With r²SCAN, we obtain for Ta2NiRuSn2 [I-42d] (at 600 K) a cubic forces at classical thermal displacements percent of harmonic of 17, a four phonon percent of heat carrying phonons scattering of 5 and a tunnelling percent of conductivity of 5. With r2SCAN+U, we obtain for GaVO3 [#63] (for T = 600 K) a cubic forces at classical thermal displacements percent of harmonic of 20, a four phonon percent of heat carrying phonons scattering of 7 and a tunnelling percent of conductivity of 6. Calculations on TbBi2O4Cl [P4/mmm] (at 300 K) with r²SCAN yield a cubic forces at classical thermal displacements percent of harmonic of 15, a four phonon percent of heat carrying phonons scattering of 9 and a tunnelling percent of conductivity of 3. With r²SCAN, we obtain for Sr2Ga2O5 [#61] (for T = 600 K) a cubic forces at classical thermal displacements percent of harmonic of 25, a four phonon percent of heat carrying phonons scattering of 20 and a tunnelling percent of conductivity of 45. Calculations on Cd4TeSe3 [#25] (for T = 300 K) with r2SCAN+rVV10 yield a cubic forces at classical thermal displacements percent of harmonic of 24, a four phonon percent of heat carrying phonons scattering of 32 and a tunnelling percent of conductivity of 3. Calculations on Al2SeO6 [#58] (for T = 600 K) with r²SCAN yield a cubic forces at classical thermal displacements percent of harmonic of 14, a four phonon percent of heat carrying phonons scattering of 4 and a tunnelling percent of conductivity of 6. Calculations on CrW3S8 [#187] (for T = 600 K) with r2SCAN+rVV10 yield a cubic forces at classical thermal displacements percent of harmonic of 17, a four phonon percent of heat carrying phonons scattering of 9 and a tunnelling percent of conductivity of 0.00. Calculations on MgBe2S3 [#9] (for T = 300 K) with r²SCAN yield a cubic forces at classical thermal displacements percent of harmonic of 17, a four phonon percent of heat carrying phonons scattering of 4 and a tunnelling percent of conductivity of 1. With r²SCAN, we obtain for Cu2MgO4 [#88] (for T = 600 K) a cubic forces at classical thermal displacements percent of harmonic of 20, a four phonon percent of heat carrying phonons scattering of 21 and a tunnelling percent of conductivity of 22. With r²SCAN, we obtain for ZnGaON [Pmc21] (at 300 K) a cubic forces at classical thermal displacements percent of harmonic of 17, a four phonon percent of heat carrying phonons scattering of 7 and a tunnelling percent of conductivity of 0.00. With r²SCAN, we obtain for Sr2Zr3O8 [#12] (for T = 600 K) a cubic forces at classical thermal displacements percent of harmonic of 21, a four phonon percent of heat carrying phonons scattering of 8 and a tunnelling percent of conductivity of 15. With r²SCAN, we obtain for KGa(SeO3)2 [#62] (for T = 300 K) a cubic forces at classical thermal displacements percent of harmonic of 16, a four phonon percent of heat carrying phonons scattering of 21 and a tunnelling percent of conductivity of 23. Calculations on Rh2UO6 [#136] (for T = 600 K) with r²SCAN yield a cubic forces at classical thermal displacements percent of harmonic of 19, a four phonon percent of heat carrying phonons scattering of 7 and a tunnelling percent of conductivity of 5. With r²SCAN, we obtain for ZnIrAsO6 [#163] (for T = 300 K) a cubic forces at classical thermal displacements percent of harmonic of 12, a four phonon percent of heat carrying phonons scattering of 10 and a tunnelling percent of conductivity of 4. Calculations on LaP5 [#11] (for T = 600 K) with r²SCAN yield a cubic forces at classical thermal displacements percent of harmonic of 24, a four phonon percent of heat carrying phonons scattering of 16 and a tunnelling percent of conductivity of 20. Calculations on Bi3InTe6 [#160] (for T = 300 K) with r2SCAN+rVV10 yield a cubic forces at classical thermal displacements percent of harmonic of 22, a four phonon percent of heat carrying phonons scattering of 13 and a tunnelling percent of conductivity of 18. With r²SCAN, we obtain for BaSiN2 [Cmce] (at 600 K) a cubic forces at classical thermal displacements percent of harmonic of 18, a four phonon percent of heat carrying phonons scattering of 10 and a tunnelling percent of conductivity of 9. With r²SCAN, we obtain for La4N2S3 [#15] (for T = 300 K) a cubic forces at classical thermal displacements percent of harmonic of 15, a four phonon percent of heat carrying phonons scattering of 13 and a tunnelling percent of conductivity of 14. Calculations on CaNbSbO6 [#163] (for T = 600 K) with r²SCAN yield a cubic forces at classical thermal displacements percent of harmonic of 20, a four phonon percent of heat carrying phonons scattering of 10 and a tunnelling percent of conductivity of 16. With r2SCAN+rVV10, we obtain for La4N2Te2Se [#12] (for T = 300 K) a cubic forces at classical thermal displacements percent of harmonic of 15, a four phonon percent of heat carrying phonons scattering of 7 and a tunnelling percent of conductivity of 4. Calculations on Mn4Nb2O9 [#165] (for T = 300 K) with r2SCAN+U yield a cubic forces at classical thermal displacements percent of harmonic of 17, a four phonon percent of heat carrying phonons scattering of 8 and a tunnelling percent of conductivity of 17. With r²SCAN, we obtain for ilmenite CdSnO3 [#148] (for T = 300 K) a cubic forces at classical thermal displacements percent of harmonic of 15, a four phonon percent of heat carrying phonons scattering of 8 and a tunnelling percent of conductivity of 3. Calculations on PdSe2 [C2/c] (at 600 K) with r²SCAN yield a cubic forces at classical thermal displacements percent of harmonic of 24, a four phonon percent of heat carrying phonons scattering of 14 and a tunnelling percent of conductivity of 2. With r²SCAN, we obtain for M-ErTaO4 (for T = 600 K) a cubic forces at classical thermal displacements percent of harmonic of 20, a four phonon percent of heat carrying phonons scattering of 10 and a tunnelling percent of conductivity of 18.